Calculated properties

the (103) BaNi5B2 surface [Immm] (spin-unpolarized) was studied in r2SCAN, where its surface energy per unit area equals 1.29 J/m².